Task: estimate the VASP (PBEsol, Makov-Payne) result for 3-fold VO beside the dopant in La-doped polar HfO2 with Δμ(O) = −2 eV.
Answer: depth of the first electron 1.45 eV, relaxation energy of the first electron 0.964 eV and binding energy 1.63 eV

Q: What does r²SCAN+rVV10 give for marcasite-type RuAs2(001)?
A: The surface energy is 1.87 J/m2.

Q: What does HSE06+D3 give for Zn2ZrTiN4 in Pc?
A: The calculated band gap is 2.68 eV.

Task: estimate the DFT (r2SCAN) result for VCoNi2 in Ama2.
Answer: largest atomic moment 1.32 μB, magnetisation 0.00 T and size of the spin polarisation at Fermi level 0.0 %

Q: What does hybrid DFT (HSE06) give for Tl2Zn3Ga4S12 in I-4?
A: The calculated band gap is 2.32 eV.

Task: estimate the DFT (r2SCAN) result for Ca3IrO in Pm-3m.
Answer: net moment 0.00 μB/atom

Task: estimate the DFT (r2SCAN) result for K5InO4 in Pmmn.
Answer: net moment 0.00 μB/atom

Q: What does r²SCAN+rVV10 give for MgMo4B4 in P-4m2?
A: The energy of formation is -0.42 eV/atom.

Q: What does DFT-PBEsol give for YNi2P2 in P4/nmm?
A: The energy of formation is -1.10 eV/atom.

Task: estimate the DFT-PBEsol result for CN/F/P-terminated 3C-SiC(111) (C face, θ = 1/3 each, ε = −1%).
Answer: grafting energy 0.596 eV per site

Q: What does r²SCAN+rVV10 give for NaPt3B in Pm-3m?
A: The net moment is 0.00 μB/atom.

Task: estimate the r²SCAN+rVV10 result for HfSn2S6 in P-3m1.
Answer: density 4.91 g/cm³, energy above competing phases 0 meV/atom and cohesive energy 4.51 eV/atom

Task: estimate the DFT (r2SCAN) result for Ni3Te2 in P21/m.
Answer: density 8.27 g/cm³, energy above competing phases 13 meV/atom, cohesive energy 3.85 eV/atom and states at Fermi level 0.74 per eV per atom

Task: estimate the DFT (r2SCAN) result for CuBe2O2F in Cmc21.
Answer: energy of formation -2.30 eV/atom

Task: estimate the DD-r²SCANH result for brucite Mg(OH)2 in P-3m1.
Answer: excess of the least direct gap over the band gap by DD-r2SCANH 0.00 eV

Task: estimate the DFT (r2SCAN) result for Ga11As9Te2 in P3m1.
Answer: density 5.31 g/cm³, energy above competing phases 49 meV/atom and cohesive energy 3.20 eV/atom